Computed values

DFT-LDA run on a 4-layer stack of WS2 in AbA BcB CaC BcB stacking, sites lettered from the bottom, anions in capitals (remark: not checked against measurements) finished: Ev vs. top-surface vacuum level = -5.265 eV, CBM vs. vacuum (top surface) = -4.269 eV
rev-vdW-DF2 run on a bilayer of MoSSe (S-Mo-Se from the bottom) in AbA CaC stacking, sites lettered from the bottom, anions in capitals (remark: not checked against measurements) finished: Ev vs. top-surface vacuum level = -4.694 eV, CBM vs. vacuum (top surface) = -3.847 eV